Computed values

* BeNiW [No. 40]: r2SCAN mass density 12.52 g/cm3, energy relative to competing phases 95 meV atom⁻¹, E_coh per atom 5.69 eV atom⁻¹, Fermi-level density of states 0.84 per eV per atom
* In2ScAg3Te6 [No. 122]: r²SCAN+rVV10 formation energy -0.46 eV atom⁻¹
* Mn4SiSb2 [No. 140]: r2SCAN magnetization M 0.00 μ_B/atom
* Hf9Be8N18 [No. 8]: r2SCAN calculated energy gap 0.00 eV
* garnet-type W2Pr3Li3O12: r2SCAN bulk modulus B_0 132 GPa
* Ta3RuY12O28 [No. 3]: r2SCAN site magnetic moment (max.) 1.57 μB, saturation magnetisation μ_0M_s 0.00 T, energy of the lowest non-ferromagnetic order relative to the ferromagnetic state -2 meV per magnetic atom
* Pd7Na [No. 194]: BEEF-vdW (remark: the magnetic order is undecided) site magnetic moment (max.) 0.30 μB, saturation magnetisation μ_0M_s 0.17 T, magnitude of the spin polarisation P at the Fermi energy 36 %, energy of the lowest non-ferromagnetic order relative to the ferromagnetic state 3 meV per magnetic atom
* Al3Ru4Ta [No. 123], (112) surface: r2SCAN work function φ 4.74 eV
* TaLi3Cs4As4 [No. 121]: r²SCAN+rVV10 magnetization M 0.00 μ_B/atom
* SnRu2Er2 [No. 15]: r2SCAN formation energy -0.56 eV atom⁻¹
* Ge3Se5 [No. 164]: r2SCAN magnetization M 0.00 μ_B/atom
* GaAuZr3 [No. 31]: r2SCAN formation energy -0.52 eV atom⁻¹